Computed values

r2SCAN ΔSCF gives the In–Sn complex (In_Ga–Sn_Ga) in beta-Ga₂O₃ in C2/m (charge +1, on the Ga site with 6 O at 1.94 to 2.07 Å, atom: O with 2 Ga at 1.89 to 2.12 Å, 1 Sn at 2.10 Å and 1 In at 2.19 Å, 2.1 Å from the defect) (remark: such values missed their lab check) an O 1s XPS chemical shift vs. the equivalent site in the defect-free crystal of 0.63 eV, an O 1s core-level binding energy shift relative to the average over O sites in the perfect crystal of 0.74 eV, an initial-state component of the oxygen 1s XPS chemical shift, referenced to the same crystallographic site in the defect-free host of 0.68 eV and a screening contribution to the O 1s binding-energy shift with respect to the corresponding site in the pristine crystal of -0.05 eV.
LAK ΔSCF on r2SCAN geometries predicts that an O atom (neighbours Ga at 1.96 Å (which has 4 O), In at 2.22 Å (5 O), In at 2.27 Å (5 O), In at 2.30 Å (6 O); 2.42 Å from the defect) at an O vacancy (charge +2; the missing O was bonded to 4 In; nearest metals In at 2.2 Å, In at 2.4 Å, In at 2.6 Å, Ga at 2.7 Å and In at 2.8 Å) in amorphous oxide with a metal composition of In:Ga:Zn = 2:3:1 (remark: not checked against measurements; a learned potential made the glass; without the cell's charged background, about 0.2 eV higher per unit of positive charge) has an O 1s binding energy relative to the average for oxygen in the defect-free film of 0.64 eV.
r2SCAN ΔSCF predicts that an O atom (neighbours In at 2.12 Å (which has 5 O), Ga at 2.12 Å (5 O), In at 2.24 Å (5 O), In at 2.29 Å (6 O); 2.77 Å from the defect) at interstitial H (charge -1; as H on metal; nearest metals In at 1.8 Å, In at 2.6 Å, In at 2.9 Å, In at 3.0 Å and In at 3.1 Å) in amorphous In-Ga-Zn oxide (In:Ga:Zn = 10:1:1) (remark: not checked against measurements; a learned potential made the glass; the structure isn't a minimum in HSE06; usually not the lowest form at this charge; without the cell's charged background, about 0.2 eV higher per unit of positive charge) has an O 1s binding energy relative to the average for oxygen in the defect-free film of 0.25 eV.
HSE06 ΔSCF on r2SCAN geometries gives an O atom (of a hydroxyl; neighbours In at 2.29 Å (which has 6 O), In at 2.40 Å (6 O), In at 2.44 Å (6 O); H at 0.981 Å; 0.98 Å from the defect) at interstitial H (charge +1; as a hydroxyl; nearest metals In at 2.5 Å, In at 2.7 Å, In at 2.9 Å, In at 3.2 Å and In at 3.3 Å) in amorphous In-Ga oxide (In:Ga = 3:1) (remark: a learned potential made the glass; without the cell's charged background, about 0.2 eV higher per unit of positive charge) an O 1s binding energy relative to the average for oxygen in the defect-free film of 1.33 eV.
LAK ΔSCF on r2SCAN geometries predicts that an O atom (neighbours In at 2.07 Å (which has 4 O), In at 2.08 Å (5 O), In at 2.14 Å (6 O), In at 2.43 Å (6 O); 2.52 Å from the defect) at an O vacancy holding two H (charge 0; as two H on metals; the missing O was bonded to 2 In and 2 Zn; nearest metals Zn at 2.0 Å, In at 2.1 Å, Zn at 2.5 Å, In at 2.7 Å and In at 3.4 Å) in amorphous In-Zn-O with In:Zn = 1:1 (remark: not checked against measurements; a learned potential made the glass; the structure isn't a minimum in HSE06) has an O 1s binding energy relative to the average for oxygen in the defect-free film of -0.19 eV.
PBEsol ΔSCF on r2SCAN+rVV10 geometries predicts that an O atom (bonded to C, and to 2 La of the surface) of intact adsorbed HCOOH on bare hexagonal La₂O₃(0001) surface (adsorbate coverage of 0.83 per nm²) (remark: its lab check passed, but had no case like this; the substrate's O line converged slowly; at best metastable, as a reacted form is lower; a bond of the surface opens; a little less sure, as it converged slowly) has an O 1s BE shift from the substrate signal of 1.85 eV.
HSE06 ΔSCF predicts that an O atom (bonded to 1 H at 0.96 Å and 3 Hf at 2.18 to 2.25 Å; bonded to the added H; 5.9 Å into the monoclinic HfO2 from the interface) at interstitial H (charge +1; 5.6 Å into the monoclinic HfO2 from the interface) in a stack of m-HfO₂(001) on a-SiO₂ (remark: atoms' shifts narrowly missed their lab check; one small model of the interface) has a change in the same atom's O 1s binding energy on introducing the defect of 2.60 eV.
HSE06 ΔSCF gives an O atom (bonded to 1 H at 0.99 Å, 1 Zn at 2.13 Å, 1 Hf at 2.20 Å and 1 In at 2.37 Å; bonded to the added H; 0.6 Å into the amorphous In3GaZn2O8 from the interface) at an O vacancy with added H (charge +3; 1.1 Å into the amorphous In3GaZn2O8 from the interface) in a stack of amorphous In₃GaZn₂O₈ with an amorphous HfO₂ overlayer (remark: atoms' shifts narrowly missed their lab check; one small model of the interface; includes a wider rearrangement of the stack; atoms move off their sites; the passivant doesn't stay bonded at the defect) an O 1s CLS vs. mean BE inside defect-free a-In₃GaZn₂O₈ of 1.98 eV.